Simulation summary

HSE06 gives a neutral Ti vacancy in ZrTiSi2Se2 [P4mm] (48-atom cell) a calculated energy gap between occupied and unoccupied states of 0.000 eV. M06-2X predicts that a neutral H interstitial in CuCrO2 [C2/m] (32-atom cell) has a calculated energy gap between occupied and unoccupied states of 4.719 eV, a total magnetic moment per cell of 1 μ_B and a maximum local spin moment of 2.927 μ_B. WC predicts that I substituting for S (site 3 of 3) in Cu2SiS3 [Fdd2] (1 in 12) has a calculated energy gap between occupied and unoccupied states of 0.046 eV. PBEsol gives an iron-on-silicon substitution (site 3 of 3) in triclinic SrSiO₃ [P1̄] (1 in 6) a calculated energy gap between occupied and unoccupied states of 0.705 eV. mTASK gives zinc-blende HgSe [F-43m] a calculated energy gap between occupied and unoccupied states of 0.000 eV. HSEsol predicts that InMn2GaO6 [R3] has a calculated energy gap between occupied and unoccupied states of 1.389 eV and a maximum local spin moment of 4.242 μ_B. MS-PBEl predicts that a gallium-on-copper substitution in monoclinic CuRb₂Cl₂Br₂ [P2₁/c] (1 in 4) has a calculated energy gap between occupied and unoccupied states of 0.000 eV. PBEsol gives Pb substituting for Sn in Sn2Ge3Si3 [Amm2] (1 in 8) a calculated energy gap between occupied and unoccupied states of 0.000 eV. PBEsol predicts that an antimony-on-germanium substitution in rhombohedral Y₈CGe₃Te₄ [R3̄m] (1 in 6) has a calculated energy gap between occupied and unoccupied states of 0.000 eV. r2SCAN gives a neutral Hg-on-S antisite (site 3 of 3) in HgZn5S3Se3 [Pmm2] (24-atom cell) a calculated energy gap between occupied and unoccupied states of 0.000 eV. HSE06 gives a platinum-on-copper substitution in wurtzstannite ZnCu₂GeS₄ (1 in 8) a calculated energy gap between occupied and unoccupied states of 1.039 eV, a total magnetic moment per cell of 1 μ_B and a maximum local spin moment of 0.413 μ_B. AM05 gives a rhenium-on-silver substitution in delafossite InAgO₂ (1 in 7) a calculated energy gap between occupied and unoccupied states of 0.000 eV. DSH gives a neutral Cu-on-B antisite (site 2 of 4) in Li6CuB4O10 [P1] (42-atom cell) a calculated energy gap between occupied and unoccupied states of 4.396 eV, a total magnetic moment per cell of 2 μ_B and a maximum local spin moment of 0.880 μ_B. r2SCAN predicts that a neutral vacant tellurium site in orthorhombic PtGeTe [Pca2₁] (24-atom cell) has a calculated energy gap between occupied and unoccupied states of 0.051 eV. OFR2 gives a neutral vacant germanium site (site 14 of 15) in rhombohedral tin germanide SnGe₁₅ [R3m] (48-atom cell) a calculated energy gap between occupied and unoccupied states of 0.000 eV. HSE06 predicts that a neutral O vacancy (5-fold site) in CsSr2Nb3O10 [P4/mmm] (32-atom cell) has a calculated energy gap between occupied and unoccupied states of 0.000 eV.